DFT results

| Crystal | Space group | Theory | Result |
|---|---|---|---|
| Ag2Al3 | P-1 | r2SCAN | states at the Fermi level per eV per atom of its element (Ag 4d) 0.065; states at the Fermi level per eV per atom of its element (Al 3p) 0.25 |
| PdAg6Au5 | C2/m | r2SCAN | states at the Fermi level per eV per atom of its element (Pd 4d) 0.30; states at the Fermi level per eV per atom of its element (Ag 4d) 0.036; states at the Fermi level per eV per atom of its element (Au 5d) 0.089 |
| BaSrAuGe2Si | Fmmm | r2SCAN | states at the Fermi level per eV per atom of its element (Ba 5d) 0.17; states at the Fermi level per eV per atom of its element (Sr 4d) 0.19; states at the Fermi level per eV per atom of its element (Au 5d) 0.029; states at the Fermi level per eV per atom of its element (Ge 4s) 0.002; states at the Fermi level per eV per atom of its element (Ge 4p) 0.15; states at the Fermi level per eV per atom of its element (Si 3p) 0.13 |
| Sr2Zn2Sn3 | Cmcm | r2SCAN | states at the Fermi level per eV per atom of its element (Sr 4d) 0.28; states at the Fermi level per eV per atom of its element (Zn 3d) 0.008; states at the Fermi level per eV per atom of its element (Sn 5s) 0.026; states at the Fermi level per eV per atom of its element (Sn 5p) 0.29 |
| Rb3InNp3S8 | R-3m | r2SCAN+rVV10 | states at the Fermi level per eV per atom of its element (In 5s) 0.034; states at the Fermi level per eV per atom of its element (In 5p) 0.002; states at the Fermi level per eV per atom of its element (Np 6d) 0.091; states at the Fermi level per eV per atom of its element (Np 5f) 0.76; states at the Fermi level per eV per atom of its element (S 3p) 0.057 |
| Ca2NiCu3Ge4 | P-4m2 | r2SCAN | states at the Fermi level per eV per atom of its element (Ca 3d) 0.36; states at the Fermi level per eV per atom of its element (Ni 3d) 0.84; states at the Fermi level per eV per atom of its element (Cu 3d) 0.14; states at the Fermi level per eV per atom of its element (Ge 4s) 0.065; states at the Fermi level per eV per atom of its element (Ge 4p) 0.48 |
| Pt4Ag | R-3m | r2SCAN | states at the Fermi level per eV per atom of its element (Pt 5d) 1.44; states at the Fermi level per eV per atom of its element (Ag 4d) 0.11 |
| SrAgIn3 | I4mm | r2SCAN | states at the Fermi level per eV per atom of its element (Sr 4d) 0.36; states at the Fermi level per eV per atom of its element (Ag 4d) 0.051; states at the Fermi level per eV per atom of its element (In 5s) 0.059; states at the Fermi level per eV per atom of its element (In 5p) 0.39 |